Calculated properties

HSE06 run on rhombohedral Li₃Ti₄Ni₄In₃Sn (space group #160) finished: computed VBM–CBM gap = 0.7 eV
r2SCAN+rVV10 run on monoclinic Mg₂AgBi₂ (space group #12) finished: magnetic moment per atom = 0.0 μB per atom